Calculated properties

HSE06 on r2SCAN geometries gives a Zn atom (bonded to 5 O; to 4 O without the defect; 2.55 Å from the defect) at interstitial H (charge -1; as a hydroxyl; nearest metals Ga at 2.5 Å, Zn at 2.5 Å, Zn at 2.6 Å, Ga at 2.7 Å and In at 2.9 Å) in amorphous In-Ga-Zn-O (In:Ga:Zn = 1:3:2) (remark: such values missed their lab check; a learned potential made the glass; metals trap two of the electrons, and in HSE06 such forms are almost never as stable as charge +1; includes a lasting rearrangement of the glass) a ⁶⁷Zn quadrupolar coupling constant C_Q of -17.1 MHz. LAK on r2SCAN geometries gives a Zn atom (bonded to 4 O; 2.38 Å from the defect) at interstitial H (charge +1; as a hydroxyl; nearest metals Zn at 2.4 Å, In at 2.7 Å, In at 2.7 Å, In at 2.8 Å and Zn at 2.9 Å) in amorphous In-Ga-Zn-O (In:Ga:Zn = 2:1:2) (remark: such values missed their lab check; a learned potential made the glass) a ⁶⁷Zn quadrupolar coupling constant C_Q of 25.2 MHz. DFT-r2SCAN predicts that a Zn atom (bonded to 3 O at 1.89 to 1.92 Å) in amorphous GaZnO_x (Ga/Zn = 1/5) (no defects, quench #3) (remark: such values missed their lab check; a learned potential made the glass) has a ⁶⁷Zn quadrupolar coupling constant C_Q of 52.1 MHz and a quadrupole asymmetry parameter η of 0.23. DFT-r2SCAN predicts that a Zn atom (bonded to 5 O at 1.96 to 2.23 Å) in amorphous In-Zn oxide (In:Zn = 1:5) (defect-free, quenched sample 6) (remark: such values missed their lab check; a learned potential made the glass; the sign means little, as η is near 1) has a ⁶⁷Zn quadrupolar coupling constant C_Q of -19.8 MHz and a quadrupole asymmetry parameter η of 0.94. HSE06 on r2SCAN geometries predicts that a Zn atom (bonded to 4 O; 2.56 Å from the defect) at interstitial H (charge -1; as a hydroxyl; nearest metals Zn at 2.6 Å, Zn at 2.6 Å, In at 2.6 Å, In at 2.6 Å and Ga at 2.7 Å) in amorphous In-Ga-Zn-O (In:Ga:Zn = 5:1:3) (remark: such values missed their lab check; a learned potential made the glass; metals trap two of the electrons, and in HSE06 such forms are almost never as stable as charge +1; includes a lasting rearrangement of the glass) has a ⁶⁷Zn quadrupolar coupling constant C_Q of -19.9 MHz. HSE06 on r2SCAN geometries gives a Zn atom (bonded to 5 O; to 4 O without the defect; 3.90 Å from the defect) at an O vacancy (charge +2; the missing O was bonded to 2 In and 2 Zn; nearest metals In at 2.4 Å, Zn at 2.5 Å, Zn at 2.7 Å, In at 2.8 Å and Zn at 2.9 Å) in amorphous InZnO_x (In/Zn = 1/2) (remark: such values missed their lab check; a learned potential made the glass; includes a lasting rearrangement of the glass; the sign means little, as η is near 1) a ⁶⁷Zn quadrupolar coupling constant C_Q of -13.5 MHz. HSE06 on r2SCAN geometries predicts that a Zn atom (neighbours O at 2.01, 2.01 and 2.02 Å; H at 1.75 Å; nearest metal Ga at 2.86 Å; 1.75 Å from the defect) at an O vacancy holding two H (charge 0; as two H on metals; the missing O was bonded to 1 Ga and 3 Zn; nearest metals Ga at 1.6 Å, Zn at 2.1 Å, Zn at 2.2 Å, Zn at 2.7 Å and Zn at 3.4 Å) in amorphous In-Ga-Zn oxide (In:Ga:Zn = 1:3:6) (remark: such values missed their lab check; a learned potential made the glass) has a ⁶⁷Zn quadrupolar coupling constant C_Q of 45.2 MHz and a quadrupole asymmetry parameter η of 0.14. HSE06 on r2SCAN geometries gives a Zn atom (bonded to 4 O; 3.98 Å from the defect) at interstitial H (charge +1; as a hydroxyl; nearest metals Ga at 2.3 Å, Ga at 2.6 Å, Ga at 2.7 Å, Ga at 3.1 Å and Ga at 3.3 Å) in amorphous Ga-Zn oxide (Ga:Zn = 2:1) (remark: such values missed their lab check; a learned potential made the glass; includes a lasting rearrangement of the glass; the sign means little, as η is near 1) a ⁶⁷Zn quadrupolar coupling constant C_Q of -14.0 MHz. DFT-r2SCAN gives a Zn atom (with a share of the trapped electrons; neighbours O at 1.95 and 2.01 Å; nearest metal Zn at 2.43 Å; 1.57 Å from the defect) at an O vacancy (charge 0; the missing O was bonded to 1 In, 1 Ga and 2 Zn; nearest metals Zn at 1.6 Å, Zn at 1.6 Å, In at 2.0 Å, Ga at 2.3 Å and Zn at 3.3 Å) in amorphous In-Ga-Zn-O (In:Ga:Zn = 2:1:3) (remark: such values missed their lab check; a learned potential made the glass) a ⁶⁷Zn quadrupolar coupling constant C_Q of 36.5 MHz and a quadrupole asymmetry parameter η of 0.43. DFT-r2SCAN gives a Zn atom (bonded to 4 O; 3.87 Å from the defect) at an O vacancy (charge +2; the missing O was bonded to 2 In and 2 Zn; nearest metals Zn at 2.2 Å, Zn at 2.2 Å, Ga at 2.7 Å, In at 2.8 Å and In at 2.9 Å) in amorphous In-Ga-Zn oxide (In:Ga:Zn = 1:1:4) (remark: such values missed their lab check; a learned potential made the glass) a ⁶⁷Zn quadrupolar coupling constant C_Q of 18.7 MHz and a quadrupole asymmetry parameter η of 0.73. DFT-r2SCAN gives a Zn atom (bonded to 4 O; 2.75 Å from the defect) at interstitial H (charge -1; as H on metal; nearest metals Zn at 1.7 Å, Ga at 1.7 Å, Ga at 2.7 Å, Zn at 2.8 Å and Zn at 3.1 Å) in amorphous GaZnO_x (Ga/Zn = 1/2) (remark: such values missed their lab check; a learned potential made the glass; usually not the lowest form at this charge) a ⁶⁷Zn quadrupolar coupling constant C_Q of -19.9 MHz and a quadrupole asymmetry parameter η of 0.72. HSE06 on r2SCAN geometries predicts that a Zn atom (bonded to 4 O; 2.95 Å from the defect) at an O vacancy (charge 0; the missing O was bonded to 2 Ga and 1 Zn; nearest metals Ga at 1.6 Å, Zn at 1.7 Å, Ga at 2.8 Å, Zn at 3.0 Å and Ga at 3.2 Å) in amorphous GaZnO_x (Ga/Zn = 1/1) (remark: such values missed their lab check; a learned potential made the glass) has a ⁶⁷Zn quadrupolar coupling constant C_Q of 14.4 MHz. DFT-r2SCAN gives a Zn atom (bonded to 4 O; 2.45 Å from the defect) at interstitial H (charge -1; as a hydroxyl; nearest metals Zn at 2.4 Å, In at 2.4 Å, Zn at 2.4 Å, In at 2.5 Å and Zn at 2.9 Å) in amorphous In-Ga-Zn oxide (In:Ga:Zn = 5:1:6) (remark: such values missed their lab check; a learned potential made the glass; the structure isn't a minimum in HSE06; it may ionize in a larger cell; metals trap two of the electrons, and in HSE06 such forms are almost never as stable as charge +1) a ⁶⁷Zn quadrupolar coupling constant C_Q of 27.2 MHz and a quadrupole asymmetry parameter η of 0.67. LAK on r2SCAN geometries predicts that a Zn atom (bonded to 5 O; 3.72 Å from the defect) at an O vacancy (charge +2; the missing O was bonded to 3 In and 1 Zn; nearest metals In at 2.0 Å, Zn at 2.2 Å, In at 2.4 Å, In at 2.5 Å and In at 3.5 Å) in amorphous InZnO_x (In/Zn = 1/1) (remark: such values missed their lab check; a learned potential made the glass) has a ⁶⁷Zn quadrupolar coupling constant C_Q of -28.8 MHz. DFT-r2SCAN gives a Zn atom (bonded to 4 O; 3.97 Å from the defect) at interstitial H (charge -1; as a hydroxyl; nearest metals Zn at 2.4 Å, Zn at 2.4 Å, Zn at 2.7 Å, Zn at 2.8 Å and Zn at 2.9 Å) in amorphous InZnO_x (In/Zn = 1/3) (remark: such values missed their lab check; a learned potential made the glass; it may ionize in a larger cell; metals trap two of the electrons, and in HSE06 such forms are almost never as stable as charge +1; includes a lasting rearrangement of the glass) a ⁶⁷Zn quadrupolar coupling constant C_Q of 19.1 MHz and a quadrupole asymmetry parameter η of 0.48. HSE06 on r2SCAN geometries predicts that a Zn atom (neighbours O at 1.98, 2.01, 2.10 and 2.38 Å; H at 1.78 Å; nearest metal Ga at 3.11 Å; 1.78 Å from the defect) at an O vacancy with one H 2.3 Å away (charge -1; as H on metal; the missing O was bonded to 1 In, 2 Ga and 1 Zn; the metals nearest to the vacant site are Ga at 1.6 Å, In at 1.7 Å, Ga at 2.5 Å, Zn at 2.6 Å and In at 3.7 Å) in amorphous In-Ga-Zn-O (In:Ga:Zn = 1:2:1) (remark: such values missed their lab check; a learned potential made the glass; metals trap two of the electrons, and in HSE06 such forms are almost never as stable as charge +1) has a ⁶⁷Zn quadrupolar coupling constant C_Q of -10.7 MHz and a quadrupole asymmetry parameter η of 0.73. DFT-r2SCAN predicts that a Zn atom (bonded to 4 O at 1.93 to 2.05 Å) in amorphous In-Ga-Zn-O (In:Ga:Zn = 3:1:1) (no defects, quench #7) (remark: such values missed their lab check; a learned potential made the glass) has a ⁶⁷Zn quadrupolar coupling constant C_Q of -19.7 MHz and a quadrupole asymmetry parameter η of 0.82. DFT-r2SCAN gives a Zn atom (bonded to 3 O; to 4 O without the defect; 2.50 Å from the defect) at an O vacancy holding one H (charge +1; as H on metal; the missing O was bonded to 2 In, 1 Ga and 1 Zn; nearest metals Ga at 1.9 Å, In at 2.3 Å, Zn at 2.5 Å, In at 2.7 Å and In at 3.9 Å) in amorphous In-Ga-Zn-O (In:Ga:Zn = 4:1:1) (remark: such values missed their lab check; a learned potential made the glass; the sign means little, as η is near 1) a ⁶⁷Zn quadrupolar coupling constant C_Q of -46.0 MHz and a quadrupole asymmetry parameter η of 0.98. HSE06 on r2SCAN geometries predicts that a Zn atom (bonded to 4 O; 2.52 Å from the defect) at interstitial H (charge -1; as a hydroxyl; nearest metals Zn at 2.4 Å, Zn at 2.4 Å, Zn at 2.5 Å, Zn at 2.8 Å and In at 2.9 Å) in amorphous In-Ga-Zn-O (In:Ga:Zn = 1:1:2) (remark: such values missed their lab check; a learned potential made the glass; it may ionize in a larger cell; metals trap two of the electrons, and in HSE06 such forms are almost never as stable as charge +1; includes a lasting rearrangement of the glass; the sign means little, as η is near 1) has a ⁶⁷Zn quadrupolar coupling constant C_Q of -18.4 MHz. LAK on r2SCAN geometries predicts that a Zn atom (bonded to 5 O; to 4 O without the defect; 2.50 Å from the defect) at two interstitial H from a split H2 (charge 0; as one H on metal and a hydroxyl; the metals nearest to either H are In at 1.7 Å, Zn at 2.5 Å, Ga at 2.6 Å, In at 2.6 Å and Ga at 3.0 Å) in amorphous In-Ga-Zn-O (In:Ga:Zn = 2:1:1) (remark: such values missed their lab check; a learned potential made the glass; the structure isn't a minimum in HSE06; the sign means little, as η is near 1) has a ⁶⁷Zn quadrupolar coupling constant C_Q of -13.4 MHz. DFT-r2SCAN predicts that a Zn atom (bonded to 5 O; 3.78 Å from the defect) at interstitial H (charge -1; as a hydroxyl; nearest metals Ga at 2.5 Å, In at 2.7 Å, In at 2.8 Å, In at 3.2 Å and Ga at 3.2 Å) in amorphous In-Ga-Zn oxide (In:Ga:Zn = 1:4:1) (remark: such values missed their lab check; a learned potential made the glass; metals trap two of the electrons, and in HSE06 such forms are almost never as stable as charge +1) has a ⁶⁷Zn quadrupolar coupling constant C_Q of -29.1 MHz and a quadrupole asymmetry parameter η of 0.42. DFT-r2SCAN gives a Zn atom (bonded to 3 O at 1.83 to 1.94 Å) in amorphous In-Ga-Zn oxide (In:Ga:Zn = 2:3:1) (defect-free, quenched sample 6) (remark: such values missed their lab check; a learned potential made the glass) a ⁶⁷Zn quadrupolar coupling constant C_Q of 57.4 MHz and a quadrupole asymmetry parameter η of 0.45. LAK on r2SCAN geometries gives a Zn atom (bonded to 4 O; 3.84 Å from the defect) at interstitial H (charge +1; as a hydroxyl; nearest metals Zn at 2.4 Å, Ga at 2.7 Å, Zn at 2.8 Å, Ga at 2.8 Å and Zn at 2.9 Å) in amorphous InGaZnO4 with a low mass density of 5.53 g cm⁻³ (remark: such values missed their lab check; a learned potential made the glass; the sign means little, as η is near 1) a ⁶⁷Zn quadrupolar coupling constant C_Q of -35.7 MHz. DFT-r2SCAN predicts that a Zn atom (bonded to 4 O at 1.93 to 2.06 Å) in amorphous GaZnO_x (Ga/Zn = 5/1) (no defects, quench #5) (remark: such values missed their lab check; a learned potential made the glass) has a ⁶⁷Zn quadrupolar coupling constant C_Q of 25.1 MHz and a quadrupole asymmetry parameter η of 0.53. HSE06 on r2SCAN geometries predicts that a Zn atom (bonded to 4 O at 1.91 to 2.14 Å) in amorphous InZnO_x (In/Zn = 2/1) (no defects, quench #8) (remark: such values missed their lab check; a learned potential made the glass) has a ⁶⁷Zn quadrupolar coupling constant C_Q of 23.3 MHz.